First-principles data

Task: estimate the rev-vdW-DF2 result for SiFI* scission to SiF* + I* on Si-terminated ZrSi2 (021) (axis convention c < a < b) (remark: this method missed its lab check).
Answer: activation barrier relative to the adsorbed reactant 0.20 eV

Task: estimate the DFT-HSE06 result for an Ag-for-Al substitution (Ag_Al) in alpha-Al2O3 (space group R-3c, #167) (charge 0, spin 1, about C3 symmetry, nucleus: Al with 6 O at 1.85 to 1.97 Å, 2.84 Å from the atom with the most spin, mean of 3 alike).
Answer: e²qQ/h of ²⁷Al -1.91 MHz, η_EFG 0.41, spin-up minus spin-down electron count in the atom's Voronoi cell -0.004 electrons, net s-electron spin within the atom's projector augmented-wave sphere -0.001 electrons, p-projected spin magnetization within the atom's PAW sphere -0.002 electrons and N_d↑ − N_d↓ in the atom's PAW sphere -0.001 electrons

Task: estimate the optB88-vdW//rev-vdW-DF2 result for Hf(NH2)Br4* dissociation into HfBr4* and NH2* on the Hf/N-terminated HfN(100) surface (remark: this method puts whole depositions too far uphill).
Answer: reaction energy at infinite separation of the adsorbed species 0.09 eV

Q: What does r²SCAN+rVV10 give for a bilayer of GaSe-type Ga2SeTe (Se-Ga-Ga-Te from the bottom) on SnSe2 in AbC BccB stacking (stacking order: bottom → top, anions: uppercase, in-plane lattices: strained to match) (remark: not checked against measurements)?
A: The energy relative to AbC AbbA stacking is 4.20 meV per unit cell, the distance from the top atomic plane of the lower layer to the bottom atomic plane of the upper layer is 3.210 Å, the change in electrostatic potential from the bottom vacuum to the top vacuum is 426.1 mV, the interlayer shear frequency ω_S in the rigid-layer model is 13.5 cm-1, the rigid-layer LBM frequency is 25.0 cm-1 and the net electron gain of the top layer from the bottom layer is -2.69 ×10¹² cm⁻².

Q: What does DFT-HSE06 give for Cu on Ga's site in GaAl3P4 (space group P-43m) (an ordered alloy, with the pure elements as reservoirs) (remark: not checked against measurements)?
A: The formation energy with the Fermi level at midgap is 2.31 eV, the equilibrium charge state for a mid-gap Fermi level is -1 e, the ΔE_f(q = +1) with the Fermi energy at the VBM is 2.81 eV, the ΔE_f(q = 0) with the Fermi energy at the VBM is 2.83 eV, the ΔE_f(q = -1) with the Fermi energy at the VBM is 3.46 eV and the ΔE_f(q = -2) with the Fermi energy at the VBM is 4.67 eV.

Q: What does r²SCAN on HSE06 geometries give for an Y–La defect pair (Y_Zr–La_Zr) in zircon (ZrSiO4) (charge 0, spin 1, about C1 symmetry, nucleus: Zr with 8 O at 2.05 to 2.30 Å, 2.12 Å from the atom with the most spin) (remark: the defect's images may have set the spin's place; the isotropic part lacks core polarization; in a test radical the isotropic part was over 25% off the all-electron value)?
A: The ⁹¹Zr anisotropic hyperfine coupling constant b (A∥ = a + 2b) is 0.23 MHz.

Task: estimate the r²SCAN on HSE06 geometries result for a Se–As defect pair (Se_Si–As_Si) in Si (charge 0, spin 1/2, about C3v symmetry, nucleus: Si with 4 Si at 2.36 Å, 3.68 Å from the atom with the most spin, mean of 6 alike) (remark: probably depends on the cell's size; the isotropic part lacks core polarization).
Answer: isotropic hyperfine interaction with the ²⁹Si nucleus -14.6 MHz and anisotropic ²⁹Si hyperfine constant b (A∥ = a + 2b) -0.75 MHz

Q: What does HSE06 ΔSCF on r²SCAN geometries give for an O atom (neighbours Ga at 1.85 Å (which has 4 O), Ga at 1.95 Å (5 O), In at 2.10 Å (5 O); 2.66 Å from the defect) at an O vacancy (charge 0; the missing O was bonded to 3 In and 1 Ga; nearest metals Ga at 1.6 Å, In at 1.8 Å, In at 2.6 Å, In at 2.7 Å and Ga at 3.2 Å) in amorphous InGaZnO_x (In/Ga/Zn molar ratio 1/4/1) (remark: not checked against measurements; a learned potential made the glass)?
A: The O 1s XPS binding energy shift vs. the mean over O atoms in the defect-free film is 0.14 eV.

Task: estimate the LAK on r²SCAN geometries result for an O atom (bonded to 1 In, 1 Ga and 1 Zn; 2.96 Å from the defect) at an O vacancy (charge +2; the missing O was bonded to 1 Ga and 2 Zn; nearest metals Zn at 2.4 Å, Zn at 2.5 Å, Ga at 3.0 Å, Zn at 3.1 Å and Ga at 3.3 Å) in amorphous InGaZnO_x (In/Ga/Zn molar ratio 1/1/2) (remark: such values missed their lab check; a learned potential made the glass).
Answer: C_Q(¹⁷O) -3.67 MHz

Q: What does ωB97M-V/SMD//B3LYP-D4 with no outer waters give for the aqueous conversion of [VO(C5H7O2)(H2O)3]⁺ (distorted octahedral, doublet, ligand bound by 2 carbonyl O) to [VO(C5H7O2)(H2O)2]⁺ (square pyramidal, doublet, ligand bound by 2 carbonyl O) (balanced by liquid water; ligand, in any protonation state: acetylacetonate) (remark: not checked against measurements)?
A: The Gibbs energy change under standard-state conditions at 25 °C is 5.6 kJ mol⁻¹.

Task: estimate the DD-PBE0 on HSE06 geometries result for a vacancy–Be defect pair (V_O–Be_Ga) in beta-Ga2O3 (space group C2/m, #12) (charge 0, spin 1/2, on the Ga site with 4 O at a mean 1.84 Å and the O site with 3 Ga at a mean 1.91 Å, about Cs symmetry, nucleus: Ga with 4 O at 1.83 to 1.88 Å, 3.42 Å from the atom with the most spin) (remark: this charge is never the stable one; the isotropic part lacks core polarization).
Answer: isotropic hf interaction constant a of ⁶⁹Ga 143 MHz and dipolar hyperfine coupling T(⁶⁹Ga) (A∥ = A_iso + 2T) 4.38 MHz

Q: What does RPBE//rev-vdW-DF2 give for SiH3SiH2SiH2* on Co/Si-terminated CoSi(100) precovered with 4.3 PF3/nm² (simulation cell of 1.17 nm² in the surface plane) (remark: the same calculation in rev-vdW-DF2 missed its lab check on clean surfaces; an adsorbed state may be short-lived; an adsorbate has partly split)?
A: The change in adsorption energy relative to the clean surface (positive = weaker binding) is 2.51 eV.